1. underdense amorphous InGaZnO₄ of density 4.75 g/cm³, Ga atom (bonded to 4 O; 3.21 Å from the defect) at interstitial H (charge +1; as a hydroxyl; nearest metals Ga at 2.4 Å, In at 2.6 Å, Zn at 2.8 Å, Ga at 3.2 Å and Zn at 3.3 Å): r2SCAN (remark: such values missed their lab check; a learned potential made the glass) nuclear quadrupole coupling constant C_Q of ⁷¹Ga -17.4 MHz, asymmetry parameter η of the electric field gradient tensor 0.68
2. amorphous Ga₂O₃, Ga atom (bonded to 5 O; 3.66 Å from the defect) at interstitial H (charge -1; as H on metal; nearest metals Ga at 1.6 Å, Ga at 1.9 Å, Ga at 2.8 Å, Ga at 2.9 Å and Ga at 2.9 Å): LAK on r2SCAN geometries (remark: such values missed their lab check; a learned potential made the glass; usually not the lowest form at this charge) nuclear quadrupole coupling constant C_Q of ⁷¹Ga -13.1 MHz